Computed values

According to rVV10, PtSnTiHfSe₈ in P2/m, #10 (remark: doubtful: the cell and its end members may not have kept one structure) has an excess enthalpy over a mechanical mixture of P2/m Hf₂SnPtSe₈ and P2/m Ti₂SnPtSe₈ of -1.813 meV atom⁻¹.